Computed values

crystal, system, method, remark, interaction energy at a separation of 1.4 Å [eV], interaction energy at a separation of 1.5 Å [eV], interaction energy at a separation of 1.6 Å [eV], interaction energy at a separation of 1.8 Å [eV], interaction energy at a separation of 2 Å [eV], interaction energy at a separation of 2.2 Å [eV]
an isolated pair of neutral Te and Cs atoms, "lowest electronic state found, relative to the separate atoms", scalar-relativistic PBE0, not checked against measurements, 78.41, 55.54, 39.11, 19.31, 9.000, 3.460